Task: estimate the LAK result for hexagonal Zr4InCdC2 (P-6m2, no. 187).
Answer: DOS near E_F (about ±0.2 eV) 0.454 states/eV per atom

Task: estimate the HSE03 result for orthorhombic CoGaAl2 (Cmcm, no. 63).
Answer: DOS near E_F (about ±0.2 eV) 0.254 states/eV per atom

Task: estimate the GW (G₀W₀@PBE) result for NbRuCoAl (F-43m).
Answer: DOS near E_F (about ±0.2 eV) 0.521 states/eV per atom and spin polarisation near the Fermi level 94.14 %

Task: estimate the SG4 result for orthorhombic Mo3Pt5 (Pmm2, no. 25) (uniaxial strain ε = +2.4% along [100]).
Answer: DOS near E_F (about ±0.2 eV) 0.878 states/eV per atom

Task: estimate the HISS result for hexagonal CaMg6Pr (P-6m2, no. 187).
Answer: DOS near E_F (about ±0.2 eV) 0.512 states/eV per atom, spin polarisation near the Fermi level 3.59 % and maximum atom-resolved spin moment 2.252 Bohr magnetons

Q: What does r²SCAN give for Co2PdSi2 (P4/mbm) (-1.2% biaxial strain in the (100) plane)?
A: The DOS near E_F (about ±0.2 eV) is 0.503 states/eV per atom, the E(ε) − E(0) is 4.259 meV/atom and the average in-plane normal stress (+ tensile, − compressive) is -5.036 GPa.

Task: estimate the r²SCAN result for hexagonal niobium monosulfide (NbS) (P-6m2, no. 187) (biaxially strained by +1% in the (10-10) plane).
Answer: DOS near E_F (about ±0.2 eV) 0.614 states/eV per atom, average electron speed at the Fermi level 5.725 10⁵ m/s, E(ε) − E(0) 3.644 meV/atom and average in-plane normal stress (+ tensile, − compressive) 3.644 GPa

Task: estimate the HSE06 result for MAX-phase Ti2GaN (uniaxially strained by +1.6% along [1-100], zero transverse strain).
Answer: DOS near E_F (about ±0.2 eV) 0.328 states/eV per atom, E(ε) − E(0) 3.217 meV/atom and tension-positive uniaxial stress 4.968 GPa

Q: What does BEEF-vdW give for hexagonal TaAu5 (P-62m, no. 189)?
A: The DOS near E_F (about ±0.2 eV) is 0.426 states/eV per atom.

Task: estimate the TASK result for tetragonal Mn4VFeSn2N2 (I4/mmm, no. 139) (fixed Mn4VFeGe2N2 cell) (remark: doubtful).
Answer: DOS near E_F (about ±0.2 eV) 0.614 states/eV per atom, spin polarisation near the Fermi level -57.00 % and maximum atom-resolved spin moment 2.957 Bohr magnetons

Q: What does r²SCAN give for trigonal Pt3Ir2Co5 (P3m1, no. 156) (biaxially strained by +2.25% in the (0001) plane)?
A: The DOS near E_F (about ±0.2 eV) is 0.956 states/eV per atom, the spin polarisation near the Fermi level is -36.73 %, the maximum atom-resolved spin moment is 2.078 Bohr magnetons and the average in-plane normal stress (+ tensile, − compressive) is 8.782 GPa.

Q: What does PBEsol give for cubic TaPd7 (Fm-3m, no. 225)?
A: The DOS near E_F (about ±0.2 eV) is 0.840 states/eV per atom.

Task: estimate the r2SCAN+rVV10 result for tetragonal WCo2Ni (P4/mmm, no. 123) (uniaxially strained by +2.4% along [001], zero transverse strain) (remark: doubtful: the average over energy may be far from the value at the Fermi level itself, and can even change the other way).
Answer: DOS near E_F (about ±0.2 eV) 0.548 states/eV per atom

Task: estimate the PBEsol result for cubic TlPdF3 (Pm-3m, no. 221).
Answer: DOS near E_F (about ±0.2 eV) 0.287 states/eV per atom, G_Hill 18.88 GPa, VRH Young's modulus 52.69 GPa, C11 130.4 GPa, C12 61.03 GPa and C44 12.25 GPa

Q: What does HSE06 give for rhombohedral Ta5C3Sb2 (R-3m, no. 166)?
A: The DOS near E_F (about ±0.2 eV) is 0.426 states/eV per atom.

Q: What does mBEEF give for hexagonal FeCo4Pd (P6/mmm, no. 191)?
A: The DOS near E_F (about ±0.2 eV) is 0.790 states/eV per atom, the spin polarisation near the Fermi level is -65.94 % and the maximum atom-resolved spin moment is 3.004 Bohr magnetons.